Computed values

formula & system & functional & remark & result \\
\hline
(0001)-oriented α-quartz (SiO$_{2}$) with 9.7 × 10¹⁴ geminal surface hydroxyls per cm² & etch step (*O)2SiF2 + CH2F2(g) → (*O)SiF3 + *OCH2F (CH2F2 breaking the Si-O back bond), 1.44 nm² cell & r2SCAN+rVV10 & - & calculated band gap of the thin slab before the reaction step, including surface states 6.22 eV; calculated transition-state bandgap of the thin slab with surface states 2.63 eV; calculated post-reaction thin-slab bandgap (products adsorbed, surface states included) 6.26 eV \\
β-Si$_{3}$N$_{4}$(0001) slab capped with 6.0 NH$_{2}$/nm² and 6.0 NH/nm² & etch step (*N)ZrF3 + HF(g) → *NH + ZrF4(g) (HF breaking the last Zr-N back bond; once the site has reacted with 2 HF; Zr in place of the reacting Si atom; the site also has a dative bond to *NH2), 1.50 nm² cell & HSE06-D3(BJ)//r2SCAN+rVV10 & - & calculated band gap of the thin slab before the reaction step, including surface states 4.68 eV; vacuum-aligned HOMO level of the starting slab -5.69 eV; slab LUMO energy vs. vacuum before the reaction step -1.01 eV; calculated transition-state bandgap of the thin slab with surface states 4.89 eV; calculated band gap E$_{g}$ of the thin slab after reaction (surface states included, any gas-phase product removed) 4.17 eV; E$_{HOMO}$ of the reacted slab (E$_{vac}$ = 0, any gas product removed) -4.89 eV \\
Ge(100)-2×1 with the dangling bond of every dimer atom saturated by one Cl & etch step (*Ge)2(*GeCl)GeCl + H2O(g) + H2O(g) → (*Ge)2(*GeCl)Ge(OH) + HCl(g) + H2O(g) (H2O replacing Cl, with a second H2O as the proton's relay), 1.28 nm² cell & HSE06-D3(BJ)//r2SCAN+rVV10 & its k-points omit Γ, so the gap may be too wide & calculated band gap of the thin slab before the reaction step, including surface states 1.69 eV; vacuum-aligned HOMO level of the starting slab -6.68 eV; slab LUMO energy vs. vacuum before the reaction step -5.00 eV; calculated band gap E$_{g}$ of the thin slab after reaction (surface states included, any gas-phase product removed) 1.69 eV; E$_{HOMO}$ of the reacted slab (E$_{vac}$ = 0, any gas product removed) -6.58 eV; bottom of the slab's unoccupied states relative to vacuum at the end of the step, with any evolved gas removed -4.89 eV \\
Si(100)-2×1 with the dangling bond of every dimer atom saturated by one F & etch step (*Si)2(*SiF)SiF + F2(g) → (*Si)(*SiF)SiF2 + *SiF (F2 breaking the Si-Si back bond; doped with As; As in place of a subsurface Si, two bonds from the site), 1.18 nm² cell & HSE06-D3(BJ)//r2SCAN+rVV10 & a state is metallic, and so sensitive to the k-mesh; its electronic state is in doubt; its k-points omit Γ, so the gap may be too wide & calculated band gap of the thin slab before the reaction step, including surface states 0.00 eV \\
4H-SiC(0001), with one F on each top Si atom & etch step (*C)3SiF + H(g) → Si-H-C, with the radical bridging the two atoms whose bond has parted (H• breaking the Si-C back bond, from the C side), 0.98 nm² cell & HSE06-D3(BJ)//r2SCAN+rVV10 & on the hexagonally stacked one of this polytype's two terraces & calculated band gap of the thin slab before the reaction step, including surface states 3.38 eV; vacuum-aligned HOMO level of the starting slab -9.10 eV; slab LUMO energy vs. vacuum before the reaction step -5.72 eV; calculated band gap E$_{g}$ of the thin slab after reaction (surface states included, any gas-phase product removed) 1.31 eV; E$_{HOMO}$ of the reacted slab (E$_{vac}$ = 0, any gas product removed) -7.07 eV; bottom of the slab's unoccupied states relative to vacuum at the end of the step, with any evolved gas removed -5.76 eV \\
bare AlN(11-20) & neutral P atom on N's site, 1.07 nm² cell & HSE06-D3(BJ)//r2SCAN+rVV10 & its k-points omit Γ, so the gap may be too wide & calculated gap of the thin slab with its surface states (with P in the fifth atomic layer) 4.20 eV; highest occupied level of the slab (with P in the fifth atomic layer, relative to vacuum) -6.05 eV; lowest unoccupied level of the slab (with P in the fifth atomic layer, relative to vacuum) -1.84 eV \\
bare InP(110) & reaction H2S(g) → SH* + H* (dissociative adsorption; SH goes to the In atom and H to the P atom) at two bonded surface atoms (bare In and bare P), 1.47 nm² cell & HSE06-D3(BJ)//r2SCAN+rVV10 & its k-points omit Γ, so the gap may be too wide & calculated thin-slab band gap including surface states before the reaction 2.37 eV; vacuum-referenced highest occupied level of the unreacted slab -5.83 eV; energy of the slab's lowest unoccupied state relative to the vacuum level before reaction -3.46 eV; calculated transition-state bandgap of the thin slab with surface states included 2.43 eV; calculated electronic gap of the thin slab model with its surface states after reaction and before any product desorbs 2.44 eV \\
fluorinated monoclinic ZrO2(-111), with 18.0 F per nm² & etch step HCl(g) → Cl (on 1 Zr) + H (on 1 O) (HCl splitting its H-Cl bond, starting over Zr and O), 1.33 nm² cell & HSE06-D3(BJ)//r2SCAN+rVV10 & the surface is metastable, as it has a lower form & calculated band gap of the thin slab before the reaction step, including surface states 5.85 eV; vacuum-aligned HOMO level of the starting slab -10.5 eV; slab LUMO energy vs. vacuum before the reaction step -4.65 eV; calculated post-reaction thin-slab bandgap (products adsorbed, surface states included) 4.73 eV \\